Calculated properties

crystal	space group	method	result
PtSiS	Pbca	DFT (r2SCAN)	hole mass along the b-axis 0.46 m_0; hole effective mass along [001] 0.50 m_0; hole mass along the a-axis 0.51 m_0
K3Na3NiF8	R-3m, no. 166	r2SCAN+U	formation enthalpy -2.82 eV atom⁻¹
CrNi5	Cmmm, no. 65	DFT (r2SCAN)	Cr 3d PDOS at E_F (states/eV/Cr atom) 1.58; Ni 3d PDOS at E_F (states/eV/Ni atom) 0.80
C11H12O5	P-1, no. 2	r2SCAN+rVV10	C 2p orbital occupancy per atom 2.6; occupied C 2p band center relative to the valence band maximum -4.88 eV; H 1s orbital occupancy per atom 0.7; occupied H 1s band center relative to the valence band maximum -4.93 eV; O 2p orbital occupancy per atom 4.5; occupied O 2p band center relative to the valence band maximum -3.74 eV
Zr5Fe2Sb	I4/mcm, no. 140	DFT (r2SCAN)	largest sphere-integrated spin magnetisation 2.34 μB; stabilization energy of the best altermagnetic state over the best competing magnetic state -133 meV per magnetic atom
K2RaCl4	Cmcm, no. 63	r2SCAN+rVV10	average QTAIM atomic volume of K 20.9 Å^3; average QTAIM atomic volume of Ra 32.2 Å^3; average QTAIM atomic volume of Cl 38.4 Å^3
LiInW2O8	C2/c, no. 15	r2SCAN with spin–orbit coupling	VB spin splitting 0.00 meV; α (VB spin splitting) 0.00 eV Å; spin-orbit-induced spin splitting in the conduction band 0.00 meV; CB spin-splitting coefficient α 0.00 eV Å
Ca2LaBiN	P4/mmm	r2SCAN+rVV10	theoretical band gap 0.00 eV
CaV2O6	C2/m, no. 12	GW (G0W0 from r2SCAN)	theoretical direct band gap 4.54 eV; QP weight at the VBM 0.72; QP weight at the CBM 0.73
Ba2SrIn	P4/mmm, no. 123	DFT (r2SCAN)	formation enthalpy -0.29 eV atom⁻¹
FePd3Au	C2/c, no. 15	DFT (r2SCAN)	absolute value of the spin moment μ_S at the Fe site (SOC included) 3.52 μB; absolute value of the spin moment μ_S at the Pd site (SOC included) 0.21 μB; spin contribution to the total magnetic moment with SOC 4.07 μB per formula unit
MgCoIrGa	F-43m, no. 216	DFT (r2SCAN)	electronic density of states N(E_F) with SO coupling 0.25 per eV per atom
HgVSbCl6	P312, no. 149	r2SCAN+U+rVV10	hole eff. mass (ab plane) 5.2 m_0; hole effective mass along [001] 2.0 m_0
Hf4Co2In5	P2/m	DFT (r2SCAN)	average Bader charge of Hf 1.32 e; average Bader charge of Co -1.37 e; average Bader charge of In -0.50 e
BaPt2S4	P2_1/m, no. 11	hybrid DFT (HSE06)	theoretical band gap 2.12 eV
ordered CuIn0.5Ga0.5S2	I-42m, no. 121	r2SCAN shifted to the HSE06 gap	theoretical absorption threshold measured from the band-gap energy 0.03 eV; direct absorption onset at α = 10 μm⁻¹ 2.75 eV; α at 589 nm (direct transitions only) 5.4 per μm; ideal solar cell efficiency η (thickness L = 0.5 μm, direct absorption) 31.1 %